reaction Ru(EtCp)(dmpd)* → Ru(cyclo[C(CHCH3)CHCHCHCH])(dmpd)* + H* on Ru(0001) precovered with 1.3 dmpd per nm², 1.59 nm² cell, dmpd: 2,4-dimethylpentadienyl by optB88-vdW//rev-vdW-DF2 (remark: the same calculation in rev-vdW-DF2 missed its lab check on clean surfaces' barriers; any barrier to entering the layer is left out) -> transition-state energy relative to the gas-phase reactant -0.64 eV
elementary step NH3* → NH2* + H* on (CH3)3CN-covered Mo(110) with 1.7 preadsorbed (CH3)3CN per nm², slab cell with a surface area of 1.75 nm² by optB88-vdW//rev-vdW-DF2 (remark: the same calculation in rev-vdW-DF2 missed its lab check on clean surfaces' barriers; any barrier to entering the layer is left out) -> transition-state energy relative to the gas-phase reactant -0.30 eV